According to TASK, an O vacancy near the interface of HfO2 on Ge(001) (0.4 Å into the amorphous HfO2 from interface 1, the upper (001) face of Ge against HfO2, at a site bonded to 2 Ge + 1 Hf) (remark: one site in one model; one charge is only metastable; a nearby site is lower; a lower state of another sort isn't counted; includes a wider rearrangement of the stack; the carrier is trapped on other atoms nearby; a lower structure may be missing; a broken-symmetry spin state; the same calculation in HSE06 missed its lab check) has an ε(+2/+1) − E_VBM, Ge of -0.24 eV.
At the HISS level, H interstitial close to the Ge(001)/SiO2 interface (2.4 Å into the amorphous SiO2 from interface 2, bonded to 1 O at charge +1, bonded to 1 H at charge -1) (remark: one site in one model; one charge is only metastable; the defect moves or rebonds away from this site; its depth differs with its charge; the same calculation in HSE06 missed its lab check) shows an ε(+1/0) − E_VBM, Ge of 1.17 eV.
According to HISS, the Ge-Ge + H complex at a regular bond near the nitrided GeO2/Ge(001) interface (1.1 Å into the Ge from interface 2) (remark: one site in one model; a metastable level in HSE06; the passivant doesn't stay bonded at the defect; the defect moves or rebonds away from this site; the same calculation in HSE06 missed its lab check) has an ε(+1/0) − E_VBM, Ge of 0.71 eV.